AlYS3 (space group Ama2, No. 40)
functional: DFT-HSE06
calculated smallest direct gap: 3.28 eV

VCu2KS4 (space group Ama2, No. 40)
functional: DFT-HSE06
calculated smallest direct gap: 2.14 eV